According to DFT-PBEsol, cleavage fracture on a (100) plane decorated with P_Fe substitutional defects in Fe (iron) (#229) (3.22 P per nm² or 1 per 4 primitive cells of the plane, neutral cell, cut between atomic planes 1.39 Å apart) has a maximum local magnetic moment at a rigid opening of 2.2 Å of 2.88 μB and a largest site magnetic moment with the two halves moved rigidly far apart of 2.89 μB.
At the DFT-r2SCAN level, brittle cleavage parallel to the (101) crystallographic plane of TaAl3 (tantalum trialuminide) (#139) (D022 structure, cut between atomic planes 0.87 Å apart, with Al outermost on both sides) (remark: r2SCAN probably overstates the clean faces' magnetism) shows a maximum local magnetic moment at a rigid opening of 3.6 Å of 0.10 μB and a largest site magnetic moment with the two halves moved rigidly far apart of 0.11 μB.
At the RPBE on rescaled PBEsol geometries level, a freestanding 0.79-nm-thick (0001)-oriented thin film of Co (cobalt) (#194) (4 atomic layers, with 9.6 N atoms/nm² adsorbed in an ordered layer on the top face) (remark: a lower magnetic state may have been missed) shows a maximum atomic magnetic moment of 1.76 μB, a min. on-site moment μ_min (negative if antiparallel to μ_max) of -0.04 μB and a net magnetic moment per 9-atom cell (sum of atomic moments) of 12.10 μB.
According to DFT-r2SCAN, a free-standing 1.21 nm thick (110) film of Rh (Fm-3m) (9 atomic layers, with 9.8 H atoms/nm² adsorbed in an ordered layer on the top face) (remark: magnetic here, unlike the bulk, perhaps spuriously; functionals differ widely on its moments) has a maximum atomic magnetic moment of 0.78 μB, a min. on-site moment μ_min (negative if antiparallel to μ_max) of -0.23 μB and a net magnetic moment per 10-atom cell (sum of atomic moments) of 0.71 μB.